We ran r²SCAN+rVV10 on Rb$_6$BrCl$_5$ in No. 12 and found that its mean Bader charge (Rb) is 0.85 e, its mean Bader charge (Br) is -0.83 e and its mean Bader charge (Cl) is -0.85 e.